DFT results

r2SCAN+SOC gives LiCuInAlS4 in I-4 a m_h* (harmonic average over directions) of 1.235 m_0.

r2SCAN+rVV10 predicts that LuAlTa2O8 in P2/m has a m_h* (harmonic average over directions) of 2.420 m_0.

PBEsol gives CdZn3O4 in R-3m (remark: doubtful) a m_h* (harmonic average over directions) of 0.745 m_0.

HSE12s gives LiCrSe2 in R3m a m_h* (harmonic average over directions) of 0.493 m_0 and a largest single-site spin moment (m_max) of 3.193 μB.